Simulation summary

* Zr2CoGe (space group P21/m): GGA-PBEsol lowest optical phonon frequency at Γ (imaginary shown as negative) 95.27 cm⁻¹
* yttrium zirconium nitride YZr4N4 (space group I4/m, no. 87): PET-OMAD-S (machine-learned potential) lowest optical phonon frequency at Γ (imaginary shown as negative) 187.0 cm⁻¹
* CoPS (space group Pca21): r²SCAN lowest optical phonon frequency at Γ (imaginary shown as negative) 206.6 cm⁻¹
* MgTi2Ir2 (space group P4/mbm): MACE-MPA-0 (machine-learned potential) lowest optical phonon frequency at Γ (imaginary shown as negative) 55.01 cm⁻¹
* iron tungsten silicide Fe5WSi4 (space group P4/mmm, no. 123): GGA-PBEsol lowest optical phonon frequency at Γ (imaginary shown as negative) 80.22 cm⁻¹
* Ti8C3N2 (space group C2/m, no. 12): GGA-PBEsol lowest optical phonon frequency at Γ (imaginary shown as negative) 232.3 cm⁻¹
* LaYAgZn (space group F-43m): GGA-PBEsol lowest optical phonon frequency at Γ (imaginary shown as negative) 77.40 cm⁻¹
* intermetallic MgAu6Zn5 (space group Immm, no. 71): GGA-PBEsol lowest optical phonon frequency at Γ (imaginary shown as negative) 17.60 cm⁻¹
* intermetallic Pt2PdNi3 (space group P3m1, no. 156): PET-OMat-S (machine-learned potential) lowest optical phonon frequency at Γ (imaginary shown as negative) 44.77 cm⁻¹
* intermetallic CoNi2Cu2 (space group P-3m1, no. 164): PET-OMat-S (machine-learned potential) lowest optical phonon frequency at Γ (imaginary shown as negative) 75.36 cm⁻¹
* intermetallic PtCuGa4 (space group P4/mmm, no. 123): SevenNet-l3i5 (machine-learned potential) lowest optical phonon frequency at Γ (imaginary shown as negative) 47.40 cm⁻¹
* ZrTeS4 (space group P2/m): rVV10 lowest optical phonon frequency at Γ (imaginary shown as negative) 39.99 cm⁻¹
* LaIrRhSnP (space group P4/nmm, no. 129): GGA-PBEsol lowest optical phonon frequency at Γ (imaginary shown as negative) 66.99 cm⁻¹
* manganese palladium telluride MnPdTe2 (space group R3m, no. 160): rVV10 lowest optical phonon frequency at Γ (imaginary shown as negative) 63.04 cm⁻¹
* intermetallic CoGa2Al6 (space group Immm, no. 71): MACE-MPA-0 (machine-learned potential) lowest optical phonon frequency at Γ (imaginary shown as negative) 88.64 cm⁻¹
* intermetallic ScTiNi (space group P-62m, no. 189): SevenNet-0 (machine-learned potential) lowest optical phonon frequency at Γ (imaginary shown as negative) 70.43 cm⁻¹
* intermetallic MnGa12 (space group Im-3, no. 204): r²SCAN (remark: doubtful) lowest optical phonon frequency at Γ (imaginary shown as negative) 54.17 cm⁻¹
* intermetallic Hf2Zr7 (space group P-62m, no. 189): PET-OMat-S (machine-learned potential) lowest optical phonon frequency at Γ (imaginary shown as negative) 19.23 cm⁻¹
* TaCo4Al5 (space group P4/mmm): PET-OMat-S (machine-learned potential) lowest optical phonon frequency at Γ (imaginary shown as negative) 81.50 cm⁻¹
* Ti2ZrMoC4 (space group R3m): GGA-PBEsol lowest optical phonon frequency at Γ (imaginary shown as negative) 120.7 cm⁻¹
* HgGeSe (space group Pmn21): r²SCAN (remark: doubtful: it relaxed to a cell whose proportions differ from the given one's by over 8%) lowest optical phonon frequency at Γ (imaginary shown as negative) 14.04 cm⁻¹
* Sr2Ag2PBi (space group P3m1, no. 156): GGA-PBEsol lowest optical phonon frequency at Γ (imaginary shown as negative) 37.33 cm⁻¹
* intermetallic BaAuGa2 (space group R-3m, no. 166): PET-OMat-S (machine-learned potential) lowest optical phonon frequency at Γ (imaginary shown as negative) 48.75 cm⁻¹
* nickel copper tin antimonide Ni6Cu3Sn2Sb (space group P-3m1, no. 164): PET-OMat-S (machine-learned potential) lowest optical phonon frequency at Γ (imaginary shown as negative) 45.49 cm⁻¹